Computed values

Task: estimate the transition-state theory on r²SCAN+rVV10 result for isolated Mo(ads) on biaxially strained Cu(110) (ε = −3%, compressive) (remark: not checked against measurements; the adatom is metastable, as it's lower once it enters or rearranges the surface; the adatom is partly embedded, or the surface buckles under it; the prefactor is assumed, and may be tenfold off).
Answer: single-path rate of place exchange between adatom and surface atom at 25 °C 6.1e+09 s⁻¹, single-path rate of place exchange between adatom and surface atom at 100 °C 2.5e+10 s⁻¹, single-path rate of place exchange between adatom and surface atom at 250 °C 1.3e+11 s⁻¹ and single-path rate of place exchange between adatom and surface atom at 400 °C 3.3e+11 s⁻¹

Task: estimate the transition-state theory on RPBE with r²SCAN+rVV10's prefactor result for an isolated W adatom on W(110) with in-surface Ge at a concentration of 1/4 ML (remark: not checked against measurements; the added element's arrangement is assumed; the prefactor is assumed, and may be tenfold off).
Answer: single-path rate of place exchange between adatom and surface atom at 25 °C 1.7e+09 s⁻¹, single-path rate of place exchange between adatom and surface atom at 100 °C 7.3e+09 s⁻¹, single-path rate of place exchange between adatom and surface atom at 250 °C 3.8e+10 s⁻¹ and single-path rate of place exchange between adatom and surface atom at 400 °C 9.4e+10 s⁻¹

Task: estimate the transition-state theory on PBEsol with r²SCAN+rVV10's prefactor result for an isolated Ru adatom on Ta(110) with 25% Zn in the top layer (remark: not checked against measurements; the added element's arrangement is assumed; the prefactor is assumed, and may be tenfold off).
Answer: single-path rate of place exchange between adatom and surface atom at 25 °C 0.0075 s⁻¹, single-path rate of place exchange between adatom and surface atom at 100 °C 6.6 s⁻¹, single-path rate of place exchange between adatom and surface atom at 250 °C 15000 s⁻¹ and single-path rate of place exchange between adatom and surface atom at 400 °C 1.1e+06 s⁻¹

Q: What does transition-state theory on RPBE with r²SCAN+rVV10's prefactor give for an isolated Mo adatom on Mo(110) with in-surface Pd at a concentration of 1/4 ML (remark: not checked against measurements; the added element's arrangement is assumed; the prefactor is assumed, and may be tenfold off)?
A: The single-path rate of place exchange between adatom and surface atom at 25 °C is 0.0016 s⁻¹, the single-path rate of place exchange between adatom and surface atom at 100 °C is 1.9 s⁻¹, the single-path rate of place exchange between adatom and surface atom at 250 °C is 6200 s⁻¹ and the single-path rate of place exchange between adatom and surface atom at 400 °C is 550000 s⁻¹.